First-principles data

Q: What does r2SCAN molecular dynamics give for the recoil ejection of Cl from the surface of Cl/Al(111) at a coverage of 10.9 atoms/nm² (0.83 nm² slab at 0 K, outermost Cl with 1 bond to substrate Al, launched at 6.867 eV along the outward normal, single run)?
A: The displacement of Cl along the outward surface normal after 8.89 fs is 0.53 angstrom, the displacement of Cl along the outward surface normal after 19.15 fs is 1.06 angstrom, the displacement of Cl along the outward surface normal after 29.11 fs is 1.50 angstrom, the displacement of Cl along the outward surface normal after 43.26 fs is 2.03 angstrom, the displacement of Cl along the outward surface normal after 60.02 fs is 2.55 angstrom and the displacement of Cl along the outward surface normal after 79.07 fs is 3.08 angstrom.

Q: What does r2SCAN molecular dynamics give for the recoil ejection of Cl from the surface of rearranged form of bare monoclinic HfO2(001), then modified (added HCl: 0.9 per nm²) (Cl atom 0.86 Å below the topmost atom, with 2 Cl-Hf bonds to the surface, 6.909 eV recoil along the outward surface normal, 1.06 nm² cell, 0 K, single trajectory) (remark: the fragment may still share charge with the slab where its flight was stopped)?
A: The displacement of Cl along the outward surface normal after 8.71 fs is 0.53 angstrom, the displacement of Cl along the outward surface normal after 17.71 fs is 1.04 angstrom, the displacement of Cl along the outward surface normal after 26.71 fs is 1.52 angstrom, the displacement of Cl along the outward surface normal after 37.21 fs is 2.02 angstrom, the displacement of Cl along the outward surface normal after 49.21 fs is 2.53 angstrom and the displacement of Cl along the outward surface normal after 62.71 fs is 3.04 angstrom.